- BeK4F6 [Cc]: DFT-r2SCAN energy of formation -3.13 eV/atom